Simulation summary

With HSE06 on r²SCAN geometries, we obtain for an O atom (bonded to 2 Ga and 1 Zn; 2.95 Å from the defect) at interstitial H (charge -1; as H on metal; nearest metals In at 1.8 Å, Ga at 3.0 Å, Ga at 3.0 Å, In at 3.0 Å and Zn at 3.1 Å) in InGaZnO4 in a low-density amorphous state at 4.75 g/cm³ (remark: such values missed their lab check; a learned potential made the glass; usually not the lowest form at this charge) a ¹⁷O NMR quadrupolar coupling parameter C_Q of 6.19 MHz.